{"compound": "CH2OH adsorbed on Mo(321) precovered with 2.4 (Cp) per nm²", "system": "1.67 nm² cell", "method": "r2SCAN+rVV10//rev-vdW-DF2", "remark": "the same calculation in rev-vdW-DF2 missed its lab check on clean surfaces; the layer has a lower arrangement that the search missed", "formation energy (against CH4(g), H2O(g) and H2(g)) [eV]": 0.88}
{"compound": "CH₃CHI on Ru(0001) + 3.1 Me-amd/nm² precoverage", "system": "1.59 nm² cell, Me-amd: N,N'-dimethylacetamidinate", "method": "RPBE//rev-vdW-DF2", "remark": "the same calculation in rev-vdW-DF2 missed its lab check on clean surfaces", "formation energy (against CH4(g), HI(g) and H2(g)) [eV]": 5.07}
{"compound": "CH₃CCHC(CH₂)O/Ni₂Al₃(10-11) (Al-terminated)", "method": "r2SCAN+rVV10//rev-vdW-DF2", "remark": "the same calculation in rev-vdW-DF2 missed its lab check", "formation energy (against CH4(g), H2O(g) and H2(g)) [eV]": 3.78}
{"compound": "CH₃CH₂O(ads) on PF₃-precovered Rh(111) with a PF₃ areal density of 3.0 × 10^14 cm⁻²", "system": "1.01 nm² cell", "method": "optB88-vdW//rev-vdW-DF2", "remark": "the same calculation in rev-vdW-DF2 missed its lab check on clean surfaces", "formation energy (against CH4(g), H2O(g) and H2(g)) [eV]": 0.97, "change in adsorption energy from the clean surface (positive if weaker) [eV]": -0.13}